Computed values

## LaPb2RbCl8 (space group Pmmm)
r2SCAN+rVV10 shifted to the HSE06 gap results
index of refraction along a at a wavelength of 589 nm: 1.98
index of refraction along b at a wavelength of 589 nm: 1.99
refractive index nc at 589 nm: 1.99

## ordered TlGa0.5Al0.5S2 (space group I-4)
r2SCAN+rVV10 shifted to the HSE06 gap results
RI at 589 nm (polarization ⊥ c): 2.75
refractive index nc at 589 nm: 2.52

## C13H13BrCuN2O2 (space group P-1)
r2SCAN+rVV10 shifted to the HSE06 gap results
index of refraction at 21° to the a-axis for a wavelength of 589 nm: 1.67
index of refraction at 589 nm for light polarized 47° from the c-axis: 2.05
index of refraction at 589 nm along a principal axis tilted 38° from b: 2.60

## PaHgPbBr6 (space group P-31c)
r2SCAN+rVV10 shifted to the HSE06 gap results
RI at 589 nm (polarization ⊥ c): 1.99
refractive index nc at 589 nm: 1.94

## Cu2CsF5 (space group P21/c)
r2SCAN shifted to the HSE06 gap results
index of refraction at 589 nm for light polarized 4° from the c-axis: 1.51
index of refraction along b at a wavelength of 589 nm: 1.60
refractive index nearly perpendicular to (100) at a wavelength of 589 nm: 1.62

## C11H9Br3Cu2N2O2 (space group P-1)
r2SCAN+rVV10 shifted to the HSE06 gap results
index of refraction at 589 nm for light polarized 28° from the c-axis: 1.70
index of refraction at 56° to the a-axis for a wavelength of 589 nm: 1.93
index of refraction at 589 nm along a principal axis tilted 20° from b: 1.96

## ordered In0.5Ga0.5As0.5P0.5 (space group R3m)
r2SCAN+rVV10 shifted to the HSE06 gap results
RI at 589 nm (polarization ⊥ c): 3.67
refractive index nc at 589 nm: 3.65

## Cu2NaK3F9 (space group P-3m1)
r2SCAN shifted to the HSE06 gap results
RI at 589 nm (polarization ⊥ c): 1.88
refractive index nc at 589 nm: 1.76

## AmTiO3Cl (space group C2/m)
r2SCAN shifted to the HSE06 gap results
index of refraction at 589 nm for light polarized 37° from the c-axis: 2.07
index of refraction at 21° to the a-axis for a wavelength of 589 nm: 2.15
index of refraction along b at a wavelength of 589 nm: 2.20

## BiAg2SbSe4 (space group Imma)
r2SCAN shifted to the HSE06 gap results
index of refraction along a at a wavelength of 589 nm: 5.89
index of refraction along b at a wavelength of 589 nm: 6.13
refractive index nc at 589 nm: 6.08

## PuPaCd2O8 (space group Cmmm)
r2SCAN shifted to the HSE06 gap results
index of refraction along a at a wavelength of 589 nm: 2.42
index of refraction along b at a wavelength of 589 nm: 2.20
refractive index nc at 589 nm: 2.56

## Ta7InO19 (space group P-6c2)
r2SCAN shifted to the HSE06 gap results
RI at 589 nm (polarization ⊥ c): 2.22
refractive index nc at 589 nm: 2.26

## C9H9N3O4 (space group P-1)
r2SCAN+rVV10 shifted to the HSE06 gap results
index of refraction at 21° to the a-axis for a wavelength of 589 nm: 1.49
index of refraction at 589 nm for polarization perpendicular to the ac-plane: 1.80
index of refraction at 589 nm for light polarized 20° from the c-axis: 1.84

## TlIn3Br8 (space group C2/m)
r2SCAN+rVV10 shifted to the HSE06 gap results
index of refraction along b at a wavelength of 589 nm: 1.98
index of refraction at 17° to the a-axis for a wavelength of 589 nm: 2.03
index of refraction at 589 nm for light polarized 17° from the c-axis: 2.06

## K2NHS2O7 (space group P21/c)
r2SCAN shifted to the HSE06 gap results
index of refraction along a at a wavelength of 589 nm: 1.52
RI (λ = 589 nm, ⊥ ab plane): 1.53
index of refraction along b at a wavelength of 589 nm: 1.57

## Tb2SmLi3Te6 (space group C2/m)
r2SCAN+rVV10 shifted to the HSE06 gap results
RI (λ = 589 nm, ⊥ ab plane): 3.03
index of refraction along b at a wavelength of 589 nm: 3.30
index of refraction along a at a wavelength of 589 nm: 3.30

## C9H14Cl6N2O4 (space group P21)
r2SCAN+rVV10 shifted to the HSE06 gap results
index of refraction along b at a wavelength of 589 nm: 1.63
index of refraction at 589 nm for light polarized 36° from the c-axis: 1.65
index of refraction at 29° to the a-axis for a wavelength of 589 nm: 1.72

## Cr3KTe3 (space group P63/m)
r2SCAN shifted to the HSE06 gap results
RI at 589 nm (polarization ⊥ c): 2.77
refractive index nc at 589 nm: 3.10

## GaIr2Nb2Sb (space group I-42d)
r2SCAN shifted to the HSE06 gap results
RI at 589 nm (polarization ⊥ c): 5.86
refractive index nc at 589 nm: 5.69

## C10H11N3OS (space group P-1)
r2SCAN+rVV10 shifted to the HSE06 gap results
index of refraction at 589 nm for light polarized 29° from the c-axis: 1.55
index of refraction at 51° to the a-axis for a wavelength of 589 nm: 1.88
index of refraction at 589 nm along a principal axis tilted 35° from b: 2.05

## CaBi15Ti12O48 (space group P1)
r2SCAN shifted to the HSE06 gap results
index of refraction at 589 nm for light polarized 42° from the c-axis: 2.55
index of refraction at 589 nm along a principal axis tilted 37° from b: 2.61
index of refraction at 26° to the a-axis for a wavelength of 589 nm: 2.64

## ScCaF5 (space group Immm)
r2SCAN shifted to the HSE06 gap results
index of refraction along a at a wavelength of 589 nm: 1.41
index of refraction along b at a wavelength of 589 nm: 1.41
refractive index nc at 589 nm: 1.44

## BiHP4O12 (space group P-1)
r2SCAN shifted to the HSE06 gap results
index of refraction at 35° to the a-axis for a wavelength of 589 nm: 1.68
index of refraction at 589 nm along a principal axis tilted 45° from b: 1.69
index of refraction at 589 nm along a principal axis tilted 50° from b: 1.72

## BiO(NO3) (space group Aem2)
r2SCAN shifted to the HSE06 gap+SOC results
index of refraction along a at a wavelength of 589 nm: 2.15
index of refraction along b at a wavelength of 589 nm: 2.24
refractive index nc at 589 nm: 2.08